We ran r2SCAN meta-GGA on the Zr$_3$Fe$_2$Si$_3$ (021) surface (Cmcm, #63) (top layer ZrFe, then Si) and found that its tensile surface stress τ averaged over in-plane directions is 1.5 N/m.
We ran r²SCAN+rVV10 on the Sn$_2$Te$_5$ (20$\bar{1}$) surface (C2/m, #12) (top layer Te, then Te and Sn) and found that its tensile surface stress τ averaged over in-plane directions is -0.3 N/m.
We ran r2SCAN meta-GGA on the (001) surface of ε-Cu3Sb (Pmmn) (ending in Sb over Cu) and found that its tensile surface stress τ averaged over in-plane directions is 2.1 N/m.
When the EuRh$_2$ (111) surface (Fd$\bar{3}$m, #227) (top layer a half layer of Rh, then Eu) is calculated with r2SCAN meta-GGA, the tensile surface stress τ averaged over in-plane directions is 2.6 N/m.
We ran r2SCAN meta-GGA on the (101) surface of LaFe2Ge2 (I4/mmm) (ending in Ge over Fe) and found that its tensile surface stress τ averaged over in-plane directions is 0.1 N/m.
When the Ca$_3$Ga$_4$Ge$_2$ (100) surface (C2/m, #12) (top layer a half layer of Ca, then Ga) is calculated with r2SCAN meta-GGA, the tensile surface stress τ averaged over in-plane directions is 0.2 N/m.
We ran r2SCAN meta-GGA on the (11$\bar{2}$0) facet of barium hexafluorogermanate (BaGeF$_6$) (R$\bar{3}$m, #166) (top layer 2 F, then BaGeF$_2$) and found that its tensile surface stress τ averaged over in-plane directions is 0.7 N/m.
When the ScGeO (101) surface (P4/nmm, #129) (top layer GeO, then Sc) is calculated with r2SCAN meta-GGA, the tensile surface stress τ averaged over in-plane directions is 1.9 N/m.
We ran r2SCAN meta-GGA on the orthorhombic Cu$_2$MnGeSe$_4$ (110) surface (top layer MnSe, then CuSe) and found that its tensile surface stress τ averaged over in-plane directions is -0.4 N/m.
When the alpha′-Ag$_3$In (111) surface (Pm$\bar{3}$m, #221) (top layer Ag$_3$In, then Ag$_3$In) is calculated with r2SCAN meta-GGA, the tensile surface stress τ averaged over in-plane directions is 2.0 N/m.
When the Y$_4$Ge$_3$ (100) surface (I$\bar{4}$3d, #220) (top layer a half layer of Ge, then 2 Y) is calculated with r2SCAN meta-GGA, the tensile surface stress τ averaged over in-plane directions is 0.2 N/m.
When the SrIrIn$_5$ (101) surface (P4/mmm, #123) (top layer a half layer of Sr, then In) is calculated with r2SCAN meta-GGA, the tensile surface stress τ averaged over in-plane directions is 1.3 N/m.
We ran r2SCAN meta-GGA on the Sm$_2$BiO$_2$ (103) surface (I4/mmm, #139) (top layer O, then Sm$_2$Bi) and found that its tensile surface stress τ averaged over in-plane directions is 1.7 N/m.
We ran r2SCAN meta-GGA on the (10-11) surface of EuCuAs (P63/mmc) (ending in half a plane of Eu over Cu) and found that its tensile surface stress τ averaged over in-plane directions is -0.1 N/m.
When the (100) facet of nickel digermanide (NiGe$_2$) (Cmce, #64) (top layer a half layer of Ge, then Ni) is calculated with r2SCAN meta-GGA, the tensile surface stress τ averaged over in-plane directions is 2.4 N/m.
When the Fe$_3$SnGe (10$\bar{1}$1) surface (R$\bar{3}$m, #166) (top layer FeGe, then Sn) is calculated with r2SCAN meta-GGA, the tensile surface stress τ averaged over in-plane directions is 2.3 N/m.
When the (010) surface of AuSn2 (Pbca) (ending in Sn over Au) is calculated with r2SCAN meta-GGA, the tensile surface stress τ averaged over in-plane directions is -0.1 N/m.
We ran r2SCAN meta-GGA on the Hf$_2$Ni$_3$Rh$_3$ (112) surface (Pmmm, #47) (top layer Hf$_2$Ni$_3$Rh$_3$, then Hf$_2$Ni$_3$Rh$_3$) and found that its tensile surface stress τ averaged over in-plane directions is 1.8 N/m.
We ran r2SCAN meta-GGA on the (001) facet of lithium peroxide (Li$_2$O$_2$) (C2/m, #12) (top layer Li, then O) and found that its tensile surface stress τ averaged over in-plane directions is 1.0 N/m.
We ran r²SCAN+rVV10 on the (210) facet of barium ditelluride (BaTe$_2$) (Pnma, #62) (top layer Ba, then 2 Te) and found that its tensile surface stress τ averaged over in-plane directions is 0.4 N/m.
When the (110) surface of Cu2MnSiS4 (Pmn21) (ending in MnS over CuS) is calculated with r2SCAN meta-GGA, the tensile surface stress τ averaged over in-plane directions is -0.3 N/m.
When the NaCl-type holmium monosulfide (110) surface (top layer HoS, then HoS) is calculated with r2SCAN meta-GGA, the tensile surface stress τ averaged over in-plane directions is 1.4 N/m.
When the YSc$_2$ (20$\bar{1}$) surface (C2/m, #12) (top layer 2 Sc, then Y) is calculated with r2SCAN meta-GGA, the tensile surface stress τ averaged over in-plane directions is 0.6 N/m.
We ran r2SCAN meta-GGA on the (210) surface of cubic LaAlO3 (Pm-3m) (ending in half a plane of LaO over AlO2) and found that its tensile surface stress τ averaged over in-plane directions is 0.5 N/m.